Computed values

At the r²SCAN level, AlAu<sub>2</sub>Mg [P4/mmm] shows a density of states within about 0.2 eV of the Fermi level of 0.245 states/eV per atom and a mean Fermi velocity of 12.90 10⁵ m/s.

According to GGA-PBEsol, YZr2Pt2Rh [I4mm] has an energy of formation of -0.93 eV per atom.

At the GGA-PBEsol level, In<sub>2</sub>SeTe [Ima2] shows a highest zone-centre vibration of the computed cell of 212.3 cm⁻¹.

At the TPSS level, CaNRhSi [P4/nmm] shows a calculated band gap of 0.00 eV.

According to r²SCAN, RbSbZn [P6<sub>3</sub>/mmc] has a volume of 33.7 Å³ per atom.

According to r²SCAN, BeGeK<sub>2</sub>Te<sub>4</sub> [I-4] ((001) plane strained biaxially by +2%) has a strain normal to the (001) plane of -2.640 %.

At the PET-OMat-S (machine-learned potential) level, AsRhSr [P6<sub>3</sub>/mmc] shows a lowest optical phonon at the zone centre (negative if imaginary) of 58.38 cm⁻¹.

According to GGA-PBEsol, MoRuW [P4/nmm] has a bulk modulus of 282 GPa.

According to HSE, lanthanum orthoantimonate [I4<sub>1</sub>/a] has a calculated band gap of 4.59 eV.

At the r²SCAN level, PbCd4Te2Se3 [Cm] shows a mean distance from Te to its 4 nearest neighbours of 2.873 Å and a mean distance from Se to its 4 nearest neighbours of 2.741 Å.

At the GGA-PBEsol level, Al<sub>3</sub>Ge<sub>2</sub>LiY<sub>3</sub> [P-62m] shows a volume of 19.5 Å³ per atom.

According to MACE-MPA-0 (machine-learned potential), Ag<sub>2</sub>Cu<sub>2</sub>Te<sub>4</sub>Ti [I-42m] has an energy of formation of -0.31 eV per atom.